According to HSE06, Pb incorporated on the Sb sublattice (site 1 of 3) in orthorhombic barium silver zinc antimonide (Ba$_{2}$AgZn$_{3}$Sb$_{4}$) [C222, #21] (site fraction 1/12) has an energy of substitution of 0.3 eV.
At the PBEsol level, Co incorporated on the Ge sublattice in cadmium germanium diphosphide chalcopyrite (site fraction 1/8) shows an energy of substitution of 0.9 eV.
According to HSE06, Cr incorporated on the Ga sublattice (site 2 of 2) in β-digallium triselenide (site fraction 1/12) has an energy of substitution of 0.9 eV.
According to SOGGA, In substituting for Ga (site 1 of 3) in Ga3Al3AsSb5 [Pm] (1 in 6) has an energy of substitution of 0.2 eV.
At the SevenNet-0 (machine-learned potential) level, Cd incorporated on the Zn sublattice in rhombohedral Ba-Pt-Cu-Zn compound Ba$_{2}$PtCuZn$_{6}$ [R-3m, #166] (site fraction 1/18) shows an energy of substitution of 0.1 eV.
According to rev-vdW-DF2, vanadium incorporated on the Nb sublattice (next to 13 Nb and 1 Pd) in tetragonal Nb-Pd compound Nb$_{2}$Pd [P4/nmm, #129] (site fraction 1/16) (remark: doubtful: it includes the strain energy of another functional's geometry) has an energy of substitution of 0.3 eV.
According to PET-OMat-S (machine-learned potential), Ta substituting for Ti (8-fold site) in Ti4WRu3 [P4/mmm] (1 in 16) has an energy of substitution of 0.4 eV.
According to MACE-MPA-0 (machine-learned potential), In substituting for Sn in Mg4Au2Sn [R-3m] (1 in 4) has an energy of substitution of 0.0 eV.